Simulation summary

According to PBEsol on r²SCAN+rVV10 geometries, a Pca2_1 Hf0.5Zr0.5O2 (011) slab in vacuum (8 cation layers) (polar axis c, Hf and Zr in alternate planes, with 1 × (O replaced by NH) on each face per 37 Å² cell, faces named by its polarization as cut) (remark: not checked against measurements; the film left that phase as it relaxed, and what it became depends on the search) has an excess energy per surface area (mean of both faces, relative to the crystal and free NH3 and H2O at 0 K) of 1.753 J/m² and an energy relative to the bulk monoclinic (P21/c) phase and free NH3 and H2O at 0 K of 567.9 meV per cation.

According to one-shot HSE06 on r²SCAN+rVV10 orbitals and geometries, a Pca2_1 ZrO2 (001) slab in vacuum (6 cation layers) (polar c axis, 2 NH3 adsorbed on each surface per 27 Å² cell, surfaces labeled by the as-cut polarization) (remark: not checked against measurements; the film left that phase as it relaxed, and what it became depends on the search) has an excess energy per surface area (mean of both faces, relative to the crystal and free NH3 at 0 K) of 0.622 J/m² and an energy relative to the bulk monoclinic (P21/c) phase and free NH3 at 0 K of 235.1 meV per cation.

According to one-shot HSE06 on r²SCAN+rVV10 orbitals and geometries, a freestanding HfO2 membrane with (001) faces and 2 cation layers, derived from the antipolar orthorhombic Pbca polymorph (indexing cell: 10.0 × 5.2 × 5.0 Å, adsorbates: none) (remark: not checked against measurements; the film left that phase as it relaxed, and what it became depends on the search) has an excess energy per surface area (mean of both faces, relative to the crystal) of 1.283 J/m² and an energy relative to the bulk monoclinic (P21/c) phase of 1098.7 meV per cation.